Simulation summary

Q: What does optB88-vdW//rev-vdW-DF2 give for the reaction Al(C2H5)3* → Al(C2H5)2* + C2H5* on Al/Ni-terminated NiAl(110) precovered with 1.8 (Cp) per nm² (1.64 nm² cell) (remark: the same calculation in rev-vdW-DF2 missed its lab check on clean surfaces' barriers; only an estimate, as no saddle converged)?
A: The E$_a$ from the adsorbed reactant is 0.16 eV and the saddle-point energy with respect to the gaseous reactant is -1.17 eV.

Task: estimate the DFT-r2SCAN result for an O atom (bonded to 1 In and 2 Ga; 3.01 Å from the defect) at an O vacancy (charge 0; the missing O was bonded to 1 In and 2 Ga; nearest metals Ga at 1.6 Å, Ga at 1.8 Å, In at 2.2 Å, Ga at 3.2 Å and Ga at 3.5 Å) in amorphous In-Ga mixed oxide with a molar In-to-Ga ratio of 1:2 (remark: not checked against measurements; a learned potential made the glass; with the core hole its sign may differ).
Answer: ΔE$_B$(O 1s, initial state) with respect to the pristine-film O average 1.01 eV and O 1s binding energy shift in the initial-state approximation, relative to the same atom without the defect 0.38 eV

Task: estimate the DFT-PBEsol result for a Sr$_{Si}$ center in 4H-silicon carbide [P6$_3$mc] (4H polytype, quasi-cubic (k) Si site, charge -2) (remark: from a small supercell, whose images affect the defect strongly).
Answer: on-site IFC of Sr (isotropic) 16.9 eV/Å²

Task: estimate the scalar-relativistic r2SCAN result for an isolated pair of neutral Se and Re atoms (lowest electronic state found, relative to the separate atoms) (remark: not checked against measurements).
Answer: interaction potential at an internuclear distance of 0.8 Å 516.7 eV and interaction potential at an internuclear distance of 0.9 Å 317.5 eV

Q: What does DFT-r2SCAN give for an O vacancy in a stack of amorphous SiO2 between TiN(001) electrodes with 1.7 more O per nm² (3.8 Å from the electrode's outer plane at interface 2, in the amorphous SiO2, at a site bonded to 2 Si, 8.6×10¹³ per cm²) (remark: one site in one model; not checked against measurements)?
A: The E$_f$(E$_F$,electrode) relative to molecular O$_2$ is 5.01 eV, the scavenging energy to move this site's O into the electrode (negative if favourable), on an inner site of the electrode's N, which is pushed towards the interface or into it is 3.13 eV, the energy cost of moving oxygen from this site into an existing nitrogen vacancy in the electrode (negative when favourable) is 0.32 eV and the segregation energy of this site's O to the nearer interface (negative = segregation favored) is 0.72 eV.

Q: What does harmonic transition-state theory on r2SCAN+rVV10//rev-vdW-DF2 give for the surface reaction CH$_3$CH$_2$CH$_3$* → CH$_3$CHCH$_3$* + H* on the Al-terminated γ-TiAl(110) surface (remark: the same calculation in rev-vdW-DF2 missed its lab check on barriers; the slab's lower magnetic state isn't used)?
A: The lg(k$_{fwd}$/s⁻¹) at 200 °C is -2.5, the lg(k$_{fwd}$/s⁻¹) at 300 °C is 0.0, the lg(k$_{fwd}$/s⁻¹) at 400 °C is 1.7, the log10 of the reverse rate constant in s⁻¹ at 300 °C, per site at unit coverages is 2.0 and the log10 of the reactive sticking coefficient at 300 °C is -13.1.

Task: estimate the DFT-r2SCAN result for Pt [Fm-3m] (in shear on (111) along [11-2], other stresses relaxed) (remark: a lower, probably false magnetic state was set aside; run without spin, though a magnetic state lies lower at the highest stress).
Answer: elastic strain energy per atom at a shear strain of 7% 5.5 meV atom⁻¹ and elastic strain energy per atom at a shear strain of 10.5% 8.0 meV atom⁻¹

Q: What does RPBE give for the hcp Ru (10$\bar{1}$3)[1$\bar{2}$10] symmetrical tilt grain boundary containing Ti (1.5 solute atoms per nm²) (remark: the same calculation in r2SCAN missed its lab check)?
A: The segregation energy at the most stable site, relative to the most stable site in bulk Ru (negative = bound) is -0.41 eV.